First-principles data

crystal  space group  system  method  remark  γ_surf [J m⁻²]
LiHoS2 (0001) surface  No. 166  -  DFT (r2SCAN)  -  0.38
W2Mo2C3 (021) surface  No. 31  -  DFT (r2SCAN)  -  3.24
PtSnGe2As4 (103) surface  No. 121  -  r²SCAN+rVV10  -  0.51
Th2O2S  P-3m1  (0001) surface  DFT (r2SCAN)  -  0.98
ordered RbKHg0.75Cd0.25Te (212) surface  No. 99  -  r²SCAN+rVV10  -  0.31
TbIr2P (101) surface  No. 62  -  DFT (r2SCAN)  -  1.48
Be3Al4O9 (121) surface  No. 2  -  DFT (r2SCAN)  -  1.48
MoZn12 (211) surface  No. 204  -  DFT (r2SCAN)  -  0.96
BaLa2O4 (10-2) surface  No. 11  -  DFT (r2SCAN)  -  0.59
Sc(SH)S (0001) surface  No. 156  -  DFT (r2SCAN)  may be polar  0.35
Ta3Cr3C (111) surface  No. 227  non-spin-polarized  DFT (r2SCAN)  -  3.06
Ca8Sn2Te9 (01-17) surface  No. 164  -  DFT (r2SCAN)  -  0.39
Ru3Nb4O14 (103) surface  No. 136  -  DFT (r2SCAN)  -  1.46
LiMg2Pd (110) surface  No. 225  -  DFT (r2SCAN)  -  0.99
LiAl5Te8 (001) surface  No. 5  -  r²SCAN+rVV10  -  0.49
Sr3SbI3  I4132  (411) surface  DFT (r2SCAN)  -  0.33
Al7Sb2Te8 (10-1) surface  No. 1  -  r²SCAN+rVV10  may be polar  0.55
YbGa7Al7SiAs16 (22-1) surface  No. 5  -  DFT (r2SCAN)  -  0.71
Ti4Tc4Si7  I4/mmm  (321) surface  DFT (r2SCAN)  -  2.14
PtAg2 (110) surface  No. 63  -  r²SCAN+rVV10  -  1.68
Mo3N4 (0001) surface  No. 194  -  r²SCAN+rVV10  -  1.53
ZrZn3Al4 (101) surface  No. 123  -  DFT (r2SCAN)  -  1.19
HfTa2Co2CuInSn2 (141) surface  No. 44  non-spin-polarized  DFT (r2SCAN)  may be polar  2.28
Cs2Ba4CuZn4Ge5Si24 (103) surface  No. 82  -  DFT (r2SCAN)  -  0.88